First-principles data

Calculations on ZnAl2GeN4 in I-42m with hybrid DFT (HSE06) yield a calculated band gap of 4.2 eV. Calculations on stannite Cu2HgSiTe4 with DFT (r2SCAN) yield a calculated band gap of 0.3 eV. When CaTaNO2 (Pnma) is measured, the optical gap is 2.4 eV (powder, diffuse reflectance onset). With DD-r²SCANH, we obtain for CaTaNO2 in P4mm a calculated band gap of 4.0 eV. Experiment gives BaCu2GeSe4 (trigonal, P31) a band gap of 1.88 eV (single crystal). With hybrid DFT (HSE06), we obtain for BaCu2GeSe4 in I222 a calculated band gap of 1.3 eV.